Calculated properties

At the harmonic transition-state theory on rev-vdW-DF2 level, CHCHCHCCH* → CHCHCCH* + CH* on hex. MoSi2(10-11) (Si-term.) (remark: this method missed its lab check on barriers) shows a log10 of the forward rate constant in s⁻¹ (200 °C) of -0.5, a log10 of the forward rate constant in s⁻¹ (300 °C) of 2.0, a log10 of the forward rate constant in s⁻¹ (400 °C) of 3.6 and a log10 of the backward rate constant in s⁻¹ (300 °C, per site at unit coverages) of 0.2.

According to harmonic transition-state theory on RPBE//rev-vdW-DF2, CH2NH(a) → CH2N(a) + H(a) on IrAl(110)-Al/Ir has a log10 of the forward rate constant in s⁻¹ (200 °C) of 3.1, a log10 of the forward rate constant in s⁻¹ (300 °C) of 4.9, a log10 of the forward rate constant in s⁻¹ (400 °C) of 6.3, a log10 of the backward rate constant in s⁻¹ (300 °C, per site at unit coverages) of 0.8 and a log10 of the reaction probability per collision from the gas (300 °C) of -6.5.

According to harmonic transition-state theory on rev-vdW-DF2, the reaction CuCl* → Cu* + Cl* on Al-terminated θ-CuAl2(001) precovered with 2.7 Al per nm² (simulation cell of 1.46 nm² in the surface plane) (remark: this method missed its lab check on clean surfaces' barriers; the surface itself rearranges; an adsorbed state may be short-lived; the saddle has no imaginary mode on a rigid slab) has a log10 of the forward rate constant in s⁻¹ (200 °C) of 11.8, a log10 of the forward rate constant in s⁻¹ (300 °C) of 11.9 and a log10 of the forward rate constant in s⁻¹ (400 °C) of 12.0.

According to harmonic transition-state theory on RPBE//rev-vdW-DF2, the reaction cyclo[CCCHCHCH]* → CCHCHCHC* on Ru/Si-terminated CsCl-type RuSi(110) has a log10 of the forward rate constant in s⁻¹ (200 °C) of 3.6, a log10 of the forward rate constant in s⁻¹ (300 °C) of 5.3, a log10 of the forward rate constant in s⁻¹ (400 °C) of 6.5 and a log10 of the backward rate constant in s⁻¹ (300 °C) of 8.1.

At the harmonic transition-state theory on RPBE//rev-vdW-DF2 level, Mo(CH2CHCHCH2)3* → Mo(CH2CHCHCH2)2(CH2CHCHCH)* + H* on Mo(110) (remark: the barrier may be far too high, as the path may not begin at the reactant's lowest pose) shows a log10 of the forward rate constant in s⁻¹ (200 °C) of -22.3, a log10 of the forward rate constant in s⁻¹ (300 °C) of -16.1, a log10 of the forward rate constant in s⁻¹ (400 °C) of -11.8, a log10 of the backward rate constant in s⁻¹ (300 °C, per site at unit coverages) of -26.0 and a log10 of the reaction probability per collision from the gas (300 °C) of -5.7.

At the harmonic transition-state theory on RPBE//rev-vdW-DF2 level, MoBr* dissociation to Mo* and Br* on the Si-terminated Mo3Si(110) surface shows a log10 of the forward rate constant in s⁻¹ (200 °C) of 1.5, a log10 of the forward rate constant in s⁻¹ (300 °C) of 3.4, a log10 of the forward rate constant in s⁻¹ (400 °C) of 4.8 and a log10 of the backward rate constant in s⁻¹ (300 °C, per site at unit coverages) of 12.1.

At the harmonic transition-state theory on optB88-vdW//rev-vdW-DF2 level, the reaction Ru(chd)* + O* → Ru* + cyclo[CH(O)CH2CH2CHCHCH]* on Ru(0001) (chd: 1,3-cyclohexadiene) (remark: the same calculation in rev-vdW-DF2 missed its lab check on barriers) shows a log10 of the forward rate constant in s⁻¹ (200 °C, per site at unit coverages) of -10.8, a log10 of the forward rate constant in s⁻¹ (300 °C, per site at unit coverages) of -6.9, a log10 of the forward rate constant in s⁻¹ (400 °C, per site at unit coverages) of -4.1 and a log10 of the backward rate constant in s⁻¹ (300 °C, per site at unit coverages) of 1.1.

At the harmonic transition-state theory on r²SCAN+rVV10//rev-vdW-DF2 level, the reaction NH3* + Cl* → NH2* + HCl* on the Ir(111) surface (remark: the same calculation in rev-vdW-DF2 missed its lab check on barriers) shows a log10 of the forward rate constant in s⁻¹ (200 °C, per site at unit coverages) of -7.3, a log10 of the forward rate constant in s⁻¹ (300 °C, per site at unit coverages) of -3.9, a log10 of the forward rate constant in s⁻¹ (400 °C, per site at unit coverages) of -1.5 and a log10 of the backward rate constant in s⁻¹ (300 °C, per site at unit coverages) of 8.5.

At the harmonic transition-state theory on rev-vdW-DF2 level, CH3C* → CH2C* + H* on Cu(111) (remark: this method missed its lab check on barriers) shows a log10 of the forward rate constant in s⁻¹ (200 °C) of 1.5, a log10 of the forward rate constant in s⁻¹ (300 °C) of 3.4, a log10 of the forward rate constant in s⁻¹ (400 °C) of 4.7 and a log10 of the backward rate constant in s⁻¹ (300 °C, per site at unit coverages) of 5.0.

According to harmonic transition-state theory on r²SCAN+rVV10//rev-vdW-DF2, the reaction SiBrN(CH3)2* → N(CH3)2* + SiBr* on Si-terminated tetragonal WSi2(112) (remark: the same calculation in rev-vdW-DF2 missed its lab check on barriers) has a log10 of the forward rate constant in s⁻¹ (200 °C) of 12.1, a log10 of the forward rate constant in s⁻¹ (300 °C) of 12.3, a log10 of the forward rate constant in s⁻¹ (400 °C) of 12.4 and a log10 of the backward rate constant in s⁻¹ (300 °C, per site at unit coverages) of 10.5.

According to harmonic transition-state theory on optB88-vdW//rev-vdW-DF2, the reaction BBB* → B2* + B* on Rh(211) (remark: the same calculation in rev-vdW-DF2 missed its lab check on barriers; the surface itself rearranges; the saddle has no imaginary mode on a rigid slab) has a log10 of the forward rate constant in s⁻¹ (200 °C) of 9.9, a log10 of the forward rate constant in s⁻¹ (300 °C) of 10.4 and a log10 of the forward rate constant in s⁻¹ (400 °C) of 10.8.

At the harmonic transition-state theory on RPBE//rev-vdW-DF2 level, Si2H6* + Cl* → SiH3SiH2* + HCl* on the Si-terminated C49-TiSi2(021) surface (lattice parameters a < c < b) (remark: DFT didn't follow the whole path) shows a log10 of the forward rate constant in s⁻¹ (200 °C, per site at unit coverages) of 4.6, a log10 of the forward rate constant in s⁻¹ (300 °C, per site at unit coverages) of 6.1, a log10 of the forward rate constant in s⁻¹ (400 °C, per site at unit coverages) of 7.1 and a log10 of the backward rate constant in s⁻¹ (300 °C, per site at unit coverages) of 9.5.

At the harmonic transition-state theory on r²SCAN+rVV10//rev-vdW-DF2 level, NH* dissociation to H* and N* on γ-TiAl(110) with Al termination (remark: the same calculation in rev-vdW-DF2 missed its lab check on barriers; the slab's lower magnetic state isn't used) shows a log10 of the forward rate constant in s⁻¹ (200 °C) of 3.8, a log10 of the forward rate constant in s⁻¹ (300 °C) of 5.4, a log10 of the forward rate constant in s⁻¹ (400 °C) of 6.6 and a log10 of the backward rate constant in s⁻¹ (300 °C, per site at unit coverages) of -2.3.

At the harmonic transition-state theory on optB88-vdW//rev-vdW-DF2 level, the surface reaction Ni(TMEDA)Cl2(ads) + Al(CH3)2Cl(ads) → Ni(TMEDA)Cl(ads) + Al(CH3)2Cl2(ads) on NiAl(110) with Al/Ni termination (tmeda: tetramethylethylenediamine) (remark: the same calculation in rev-vdW-DF2 missed its lab check on barriers; the path may rise further; only an estimate, as no saddle converged; further bonds break past the saddle) shows a log10 of the forward rate constant in s⁻¹ (200 °C, per site at unit coverages) of 4.9, a log10 of the forward rate constant in s⁻¹ (300 °C, per site at unit coverages) of 6.0, a log10 of the forward rate constant in s⁻¹ (400 °C, per site at unit coverages) of 6.8 and a log10 of the backward rate constant in s⁻¹ (300 °C, per site at unit coverages) of -2.0.

According to harmonic transition-state theory on optB88-vdW//rev-vdW-DF2, the reaction Rh(C2H4)(CO)2* → Rh(CO)2* + C2H4* on Al/Rh-terminated RhAl(110) (remark: the same calculation in rev-vdW-DF2 missed its lab check on barriers) has a log10 of the forward rate constant in s⁻¹ (200 °C) of 8.2, a log10 of the forward rate constant in s⁻¹ (300 °C) of 9.3, a log10 of the forward rate constant in s⁻¹ (400 °C) of 10.0 and a log10 of the backward rate constant in s⁻¹ (300 °C, per site at unit coverages) of 7.9.

According to harmonic transition-state theory on RPBE//rev-vdW-DF2, scission of surface-bound SiH(CH3)2 into surface-bound SiHCH3 and CH3 on W(110) has a log10 of the forward rate constant in s⁻¹ (200 °C) of 9.7, a log10 of the forward rate constant in s⁻¹ (300 °C) of 10.3, a log10 of the forward rate constant in s⁻¹ (400 °C) of 10.7 and a log10 of the backward rate constant in s⁻¹ (300 °C, per site at unit coverages) of 3.3.

According to harmonic transition-state theory on optB88-vdW//rev-vdW-DF2, bond scission in SiI3N(CH3)2* yielding SiI2N(CH3)2* + I* on Si-terminated TiSi(210) (axes chosen so that b < c < a) (remark: the same calculation in rev-vdW-DF2 missed its lab check on barriers) has a log10 of the forward rate constant in s⁻¹ (200 °C) of 12.1, a log10 of the forward rate constant in s⁻¹ (300 °C) of 12.2, a log10 of the forward rate constant in s⁻¹ (400 °C) of 12.3, a log10 of the backward rate constant in s⁻¹ (300 °C, per site at unit coverages) of -3.4 and a log10 of the reaction probability per collision from the gas (300 °C) of 0.0.

At the harmonic transition-state theory on RPBE//rev-vdW-DF2 level, the decomposition of adsorbed Al(N(CH3)2)3Cl to adsorbed Al(N(CH3)2)2Cl and adsorbed N(CH3)2 on Al3Sc(111) terminated by both Al and Sc shows a log10 of the forward rate constant in s⁻¹ (200 °C) of 6.9, a log10 of the forward rate constant in s⁻¹ (300 °C) of 8.0, a log10 of the forward rate constant in s⁻¹ (400 °C) of 8.9 and a log10 of the backward rate constant in s⁻¹ (300 °C, per site at unit coverages) of 3.2.

According to harmonic transition-state theory on optB88-vdW//rev-vdW-DF2, the reaction CCHC* → CCC* + H* on Al-terminated Al3Ta(110) (remark: the same calculation in rev-vdW-DF2 missed its lab check on barriers) has a log10 of the forward rate constant in s⁻¹ (200 °C) of 0.1, a log10 of the forward rate constant in s⁻¹ (300 °C) of 2.3, a log10 of the forward rate constant in s⁻¹ (400 °C) of 4.0 and a log10 of the backward rate constant in s⁻¹ (300 °C, per site at unit coverages) of 1.7.

At the harmonic transition-state theory on optB88-vdW//rev-vdW-DF2 level, the reaction SiOCH(CH2N(CH3)2)(CH3)* → dmap* + Si* on Si-terminated NiSi2(111) (dmap: 1-dimethylamino-2-propoxide) (remark: the same calculation in rev-vdW-DF2 missed its lab check on barriers; no saddle was found on the path) shows a log10 of the forward rate constant in s⁻¹ (200 °C) of 12.4, a log10 of the forward rate constant in s⁻¹ (300 °C) of 12.6, a log10 of the forward rate constant in s⁻¹ (400 °C) of 12.8 and a log10 of the backward rate constant in s⁻¹ (300 °C, per site at unit coverages) of 7.2.